Simulation summary

Q: What does scalar-relativistic CCSD(T) give for the isolated neutral H–Ag diatomic system (collision: head-on, energy: CM frame, electronic state: lowest found) (remark: not checked against measurements)?
A: The closest-approach distance at 1 eV is 1.113 Å, the closest-approach distance at 3 eV is 1.035 Å, the closest-approach distance at 10 eV is 0.883 Å, the closest-approach distance at 30 eV is 0.704 Å, the closest-approach distance at 100 eV is 0.508 Å and the closest-approach distance at 300 eV is 0.3464 Å.

Q: What does scalar-relativistic MP2 give for an isolated pair of neutral Be and I atoms (lowest electronic state found, head-on collision, by centre-of-mass energy) (remark: not checked against measurements)?
A: The closest-approach distance at 1 eV is 1.622 Å, the closest-approach distance at 3 eV is 1.541 Å, the closest-approach distance at 10 eV is 1.369 Å, the closest-approach distance at 30 eV is 1.132 Å, the closest-approach distance at 100 eV is 0.829 Å and the closest-approach distance at 300 eV is 0.595 Å.

Q: What does scalar-relativistic LDA give for the isolated neutral H–Zn diatomic system (collision: head-on, energy: CM frame, electronic state: lowest found) (remark: not checked against measurements)?
A: The closest-approach distance at 1000 eV is 0.1608 Å and the closest-approach distance at 3000 eV is 0.0813 Å.

Task: estimate the scalar-relativistic MP2 result for the isolated neutral P–Kr diatomic system (collision: head-on, energy: CM frame, electronic state: lowest found) (remark: not checked against measurements).
Answer: closest-approach distance at 1000 eV 0.518 Å and closest-approach distance at 3000 eV 0.3397 Å

Q: What does scalar-relativistic ωB97M-V give for an isolated pair of neutral N and Se atoms (lowest electronic state found, head-on collision, by centre-of-mass energy) (remark: not checked against measurements)?
A: The closest-approach distance at 1000 eV is 0.3935 Å and the closest-approach distance at 3000 eV is 0.2475 Å.

Task: estimate the scalar-relativistic ωB97M-V result for an isolated pair of neutral Zr and Ag atoms (lowest electronic state found, head-on collision, by centre-of-mass energy) (remark: not checked against measurements).
Answer: closest-approach distance at 1000 eV 0.686 Å and closest-approach distance at 3000 eV 0.4843 Å

Q: What does scalar-relativistic MP2 give for an isolated pair of neutral W and Bi atoms (lowest electronic state found, head-on collision, by centre-of-mass energy) (remark: not checked against measurements; lacks spin-orbit coupling, which matters here)?
A: The closest-approach distance at 1 eV is 2.077 Å, the closest-approach distance at 3 eV is 1.987 Å, the closest-approach distance at 10 eV is 1.813 Å and the closest-approach distance at 100 eV is 1.301 Å.

Task: estimate the scalar-relativistic Hartree-Fock result for the isolated neutral S–Tl diatomic system (collision: head-on, energy: CM frame, electronic state: lowest found) (remark: not checked against measurements; lacks spin-orbit coupling, which matters here).
Answer: closest-approach distance at 1 eV 1.930 Å, closest-approach distance at 3 eV 1.819 Å, closest-approach distance at 10 eV 1.621 Å, closest-approach distance at 30 eV 1.384 Å and closest-approach distance at 100 eV 1.094 Å